Calculated properties

When Ba2ZnO3 (Imm2) is calculated with HSE06, the calculated band gap is 2.62 eV.
When Y7CuIr16O48 (P31m, #157) is calculated with HSE06, the calculated band gap is 0.20 eV.
When Rb2Y3BO4N2 (R-3m, #166) is calculated with r²SCAN0, the calculated band gap is 5.04 eV.
We ran r²SCAN+U on Ni27MnO28 (C2/m, #12) and found that its largest atomic moment is 4.17 μB, its magnetisation is 0.07 T and its lead of parallel spins over the best other order is -107 meV per magnetic atom.